InAlSb2 (#115), +1.5% biaxial (001) strain at constant perpendicular cell length by PET-OMat-S (machine-learned potential) -> strain energy per atom 4.310 meV atom⁻¹, half-trace of the in-plane stress tensor (compression negative) 1.334 GPa
In4NPAs2 (Cm), +0.8% biaxial strain in the (001) plane by DFT-PBEsol -> strain energy per atom 0.830 meV atom⁻¹, half-trace of the in-plane stress tensor (compression negative) 0.736 GPa
Pt3NiSi4 (#6), +2% biaxial (001) strain at constant perpendicular cell length by DFT-PBE (remark: doubtful) -> strain energy per atom 13.18 meV atom⁻¹
Zn3HgSe4 (Pm), -1% biaxial strain in the (010) plane by MACE-MPA-0+D3(BJ) (machine-learned potential) -> strain energy per atom 1.466 meV atom⁻¹, half-trace of the in-plane stress tensor (compression negative) -0.959 GPa